First-principles data

Formula & Space group & Theory & Result \\
\hline
triclinic MnTaO$_3$F & P-1 & r²SCAN+U & quadrupole coupling size (Ta) 1006 MHz; highest NQR line (Ta) 215 MHz; field gradient Vzz (F) -5.53 ×10²¹ V/m²; field gradient's asymmetry (F) 0.80 \\
triclinic LiCd$_4$Ge$_5$O$_{14}$(OH) & P-1 & r²SCAN & quadrupole coupling size (H) 0.109 MHz; highest NQR line (H) 0.088 MHz \\